crystal	symmetry	case	theory	remark	result
Hf2Nb2C3N	No. 160	-	PET-MAD-S 1.6 (machine-learned potential)	-	formation energy -1.11 eV/atom
Ba2ZrSnO6	No. 123	-	rigid-ion Morse (force field)	-	volume 14.4 Å³/atom
Ga4C	No. 215	external pressure of 6 GPa	DFT-LDA	-	volume 14.2 Å³/atom
ZrW2TiSi4	No. 6	-	DFT (PBEsol)	-	shortest distance from Zr to its first shell of neighbours 2.562 Å; longest distance from Zr to its first shell of neighbours 2.740 Å
MoSeTe	No. 187	biaxial ε∥ = -4.5%, (0001) plane	LDA (VWN)	doubtful: the gap is so narrow that the bands may be crossed or inverted	calculated smallest direct gap 0.742 eV
1T-vanadium ditelluride	-	ε_[0001] = +2%, uniaxial	r2SCAN+rVV10	-	net magnetic moment 0.43 μB/atom
Zr2NbN3	No. 71	-	MACE-MPA-0 (machine-learned potential)	-	volume 11.8 Å³/atom
AlB5As6	No. 6	biaxial ε∥ = +3%, (100) plane	DFT-LDA	-	calculated band gap 0.55 eV
GeSiO4	No. 65	ε_[100] = -2.4%, uniaxial	DFT (r2SCAN)	without LO-TO splitting	highest zone-center phonon frequency 936 cm-1
TiSn2S6	-	sheet, -1.5% in-plane biaxial strain	DFT (PBE)	-	calculated band gap 0.56 eV
monoclinic hafnia	No. 14	sheared by +5.4% between the [100] and [010] axes	DFT (PBE)	-	mean electron effective mass 1.53 m_e
delta-niobium mononitride	-	-	optB88-vdW	-	density of states within about 0.2 eV of the Fermi level 0.467 states/eV per atom; mean Fermi velocity 8.405 10⁵ m/s